DFT results

Calculations on the reaction O-H* + Ru(EtCp)2 → O-Ru(EtCp)* + EtCpH (Ru(EtCp)2 = bis(ethylcyclopentadienyl)ruthenium) at a full inhibitor layer of bis(dimethylamino)dimethylsilane (bound by SiMe2(NMe2)2 + H* → SiC4H12N* + C2H7N; 1.7 per nm²) on a-HfO2 (6.7 OH/nm²) (1.19 nm² cell) with rev-vdW-DF2//r2SCAN+rVV10 (remark: not checked against measurements; a surface atom is drawn up, over an unknown barrier; an unconfirmed saddle; one patch of a glass that a learned potential made) yield an apparent activation energy relative to the separated reactants of 3.03 eV, a barrier height measured from the adsorbed state of 3.70 eV and an E_TS(inhibited) − E_TS(uninhibited), each at its best site of 2.21 eV.

Calculations on H at the Σ3 (110) twist grain boundary in bcc Mo (most stable site, one solute atom per 0.84 nm²) with DFT-r2SCAN yield a shortest H-Mo distance from the solute of 1.95 Å, an atoms-in-molecules (AIM) charge of the H solute atom of -0.49 e and an atomic volume of the H solute (Voronoi) of 8.9 Å3.

With DFT-r2SCAN, we obtain for the midpoint of the 1/6[11-2](111) slip path in a random fcc Au0.917In0.083 alloy (without segregation) (remark: not checked against measurements) a generalized stacking-fault energy γ_GSF of 51.3 mJ/m².

With RPBE//rev-vdW-DF2, we obtain for Si2H6* → SiH3SiH2* + H* on Si-terminated C54-TiSi2(111) with preadsorbed N(CH3)2 at 3.7 nm⁻² (1.36 nm² cell) (remark: the layer rearranges into a higher form than its reference, and a lower one may exist; the barrier may be far too high, as the top wasn't joined to the reactant; no saddle, as the path falls straight to the products) a proposed-path E_max relative to infinitely separated product adsorbates of 1.37 eV and a top of the proposed energy profile, with the gas-phase reactant as the zero of energy of 2.00 eV.

Calculations on germanium-doped tetragonal-phase ZrO2 (P42/nmc), doping level 3.12% of cation sites (stress-free, one quasi-random Zr31GeO64 cell) with r2SCAN+rVV10 yield an average Bader charge per Ge atom of 2.49 e, an average Bader charge per Zr atom of 2.70 e and an average Bader charge per O atom of -1.35 e.

With DFT-r2SCAN, we obtain for a single interstitial Ir atom in a-Si3N4 (charge 0, mean over cells' lowest sites) (remark: not checked against measurements; a learned potential made the glass; the guest binds to a flaw of the glass in some cells; the glass settled further in some cells) a solution energy referenced to bulk Ir of 2.33 eV and a solution energy relative to a free iridium atom of -4.78 eV.

With r2SCAN+rVV10//rev-vdW-DF2, we obtain for the reaction SiFI3* → SiI3* + F* on Si-terminated tetragonal MoSi2(112) (remark: the same calculation in rev-vdW-DF2 missed its lab check; an adsorbate has partly split; the path may rise further; a lower path, on which other bonds change too, may exist; the barrier may be far too high, as the path may not begin at the reactant's lowest pose; only an estimate, as no saddle converged) an E_TS − E_IS, with the adsorbed reactant as initial state of 1.89 eV.

With DFT-PBEsol, we obtain for tetragonal (P42/nmc) ZrO2 with Ce on 12.5% of the cation sites (clamped to the polar phase's (111) plane at -2% biaxial strain, in its own lowest orientation, one quasi-random Zr28Ce4O64 cell) (remark: not checked against measurements) a smallest of the three pseudocubic lattice parameters of 5.093 Å, a middle pseudocubic lattice parameter of 5.100 Å and a largest of the three pseudocubic cell lengths of 5.206 Å.